Within rVV10, CdBr$_{2}$ in P6$_{3}$mc is found to have a harmonic mean of the directional hole effective masses of 3.106 mₑ.
Within r²SCAN+D3(BJ), Sb$_{6}$S$_{3}$Se$_{2}$Te$_{4}$ in Cm is found to have a harmonic mean of the directional hole effective masses of 0.245 mₑ.
Sr2AlGeAs in P21/m was studied in r²SCAN, where its harmonic mean of the directional hole effective masses equals 0.212 mₑ.
Within PBEsol+D3(BJ), B4P3As in I-42m is found to have a harmonic mean of the directional hole effective masses of 0.276 mₑ.